* CoSn2TaS8 in No. 6, anion: S: r2SCAN+rVV10 hydrolysis reaction energy ΔE for H2S generation -0.94 eV per H₂O